KTlTe2 [I4/mcm], substitutional Pb impurity at the Tl site, 1 in every 8 substituted; PBEsol (remark: doubtful: it includes the strain energy of another functional's geometry); substitution energy: -0.1 eV
LN-type zinc metatitanate, substitutional Ni impurity at the Ti site, 1 in every 8 substituted; vdW-DF2 (remark: doubtful: it includes the strain energy of another functional's geometry); substitution energy: 8.2 eV
Ba3MoO6 [R-3], substitutional S impurity at the O site (site 1 of 2), 1 in every 24 substituted; TM (remark: doubtful: it includes the strain energy of another functional's geometry); substitution energy: 2.3 eV
Y3IrPdAgIn3 [P3], Mg substituting for In, 1 in 9; r2SCAN; substitution energy: 0.6 eV
Ti3TaGa2N2 [P3m1], substitutional W impurity at the Ti site (site 2 of 3), 1 in every 12 substituted; MACE-MPA-0 (machine-learned potential); substitution energy: 2.2 eV
W4AlSe8 [F-43m], substitutional Cl impurity at the Se site (4-fold site), 1 in every 16 substituted; HSE06; substitution energy: 0.2 eV
Hf3Zn3N [Fd-3m], Al substituting for Zn (12-fold site), 1 in 12; OFR2 (remark: doubtful: it includes the strain energy of another functional's geometry); substitution energy: -0.3 eV
barium triselenide (BaSe3) [P21212], substitutional Br impurity at the Se site (site 2 of 3), 1 in every 24 substituted; LDA (remark: doubtful: it includes the strain energy of another functional's geometry); substitution energy: -1.3 eV
Cu3AsS4 [P-43m], substitutional vanadium impurity at the Cu site, 1 in every 12 substituted; optPBE-vdW (remark: doubtful: it includes the strain energy of another functional's geometry); substitution energy: -1.8 eV
2H-tantalum diselenide, substitutional Ca impurity at the Ta site, 1 in every 8 substituted; r2SCAN+D3(BJ); substitution energy: 0.6 eV
NbMoCN [P-6m2], Mn substituting for Mo, 1 in 8; PBEsol; substitution energy: 1.0 eV
Cu2MnGeS4 [I-42m], substitutional Cd impurity at the Cu site, 1 in every 8 substituted; r2SCAN; substitution energy: 0.5 eV